Simulation summary

PBEsol predicts that ZrNbNO3 (P21, monoclinic) (remark: doubtful) has an electron band mass of 2.38 m_e.
HSE06 predicts that the TiCu4(100) surface (Pnma, orthorhombic) (4.5 Å thin film) has a calculated band gap of 0.00 eV.